the gas-phase dissociation SiI(OMe)⁺ → Si(OMe)⁺ + I was studied in ωB97M-V//ωB97X-D3(BJ) (remark: not checked against measurements), where its E_diss at 0 K equals 0.45 eV.